DFT results

HSE06 ΔSCF on r²SCAN+rVV10 geometries gives a C atom (in C2H6Al; bonded to 3 H and Al, and to Hf of the surface) of the adsorbed product of the step O-H* + AlMe3 → O-AlMe2* + CH4 on hydroxylated monoclinic HfO2(-111), with 2.3 terminal OH and 2.3 bridging OH per nm² (coverage 0.76 per nm²) (remark: its lab check passed, but had no case like this; the product may have lower forms) a C 1s binding energy (referenced to the vacuum level of the adsorbate-free surface, calibrated to one measured line) of 288.72 eV. HSE06 ΔSCF on r²SCAN+rVV10 geometries predicts that a C atom (bonded to 2 H, O and C; one of 3 alike) of intact adsorbed (3-aminopropyl)triethoxysilane on non-crystalline SiO₂ carrying 4.1 fluorine atoms per nm² of surface (at a coverage of 0.69/nm²) (remark: its lab check passed, but had no case like this; one small patch, and a learned potential made the glass; the surface is metastable, as it has a lower form) has a C 1s binding energy (referenced to the vacuum level of the adsorbate-free surface, calibrated to one measured line) of 292.54 eV. r²SCAN ΔSCF on r²SCAN+rVV10 geometries predicts that a C atom (in C3H10NOSn; bonded to 3 H and Sn) of the adsorbed product of the step O-SnMe(NMe2)2* + H2O → O-SnMe(NMe2)(OH)* + HNMe2 (earlier: SnMe(NMe2)3 binds at O-H and loses NMe2 as HNMe2) on hydroxylated wurtzite ZnO(0001), with 5.6 bridging OH per nm² (coverage 0.92 per nm²) (remark: its lab check passed, but had no case like this; the slab has an unscreened polarization field; the slab's own field lowers the top's lines by roughly 0.2 eV against the substrate's; the product may have lower forms) has a C 1s binding energy (referenced to the vacuum level of the adsorbate-free surface, calibrated to one measured line) of 287.75 eV. r²SCAN ΔSCF on r²SCAN+rVV10 geometries gives a C atom (bonded to H, O and 2 C) of intact adsorbed AlMe2(OiPr) on bare (0001) β-Si₃N₄ (at a coverage of 0.67/nm²) (remark: its lab check passed, but had no case like this; the surface is metastable, as it has a lower form; at best metastable, as a reacted form is lower) a C 1s binding energy (referenced to the vacuum level of the adsorbate-free surface, calibrated to one measured line) of 292.79 eV. PBEsol ΔSCF on r²SCAN+rVV10 geometries gives a C atom (bonded to 2 H, N and C) of intact adsorbed AlH3(NEtMe2) on clean Cu(111) surface (at a coverage of 1.14/nm²) (remark: its lab check passed, but had no case like this; at best metastable, as a reacted form is lower; the hole is probably overscreened in this small cell) a C 1s core-level binding energy relative to E_F (calibrated against one experimental peak) of 286.19 eV. PBEsol ΔSCF on r²SCAN+rVV10 geometries predicts that a C atom (in C9H24HfN3; bonded to 3 H and N; one of 3 alike) of the adsorbed product of the step O-H* + Hf(NEtMe)4 → O-Hf(NEtMe)3* + HNEtMe on hydroxylated (1̄11) facet of m-ZrO₂ bearing 2.3 terminal and 2.3 bridging OH groups plus 2.3 adsorbed H₂O per nm² (at a coverage of 0.75/nm²) (remark: its lab check passed, but had no case like this; the product may have lower forms) has a C 1s binding energy (referenced to the vacuum level of the adsorbate-free surface, calibrated to one measured line) of 290.06 eV.